- the first transition state in the aqueous cleavage of the Si-C bond of Si(OH)3-CH2SiH3 (a cluster model of SiC or SiCO) by HF with H3O⁺, 3 further explicit waters, etchant at 1 mol/L, its parts already together, dissociative path; at this point: H transfer: B3LYP-D4/C-PCM d(Si–C) for the bond to the leaving group 1.925 Å, abs(ν_imag) 768 1/cm
- a 4-atom W cluster on monolayer WS2, lowest flat-lying form: r2SCAN+rVV10 closest W···W contact within the cluster 2.32 Å, shortest distance to a surface S atom 2.39 Å, cluster charge by Bader (QTAIM) partitioning 1.04 e, Σm_Hirshfeld over the cluster atoms (spin only) 1.2 μB, E_adh (vs. isolated cluster at its as-adsorbed geometry, positive if bound) 3.41 eV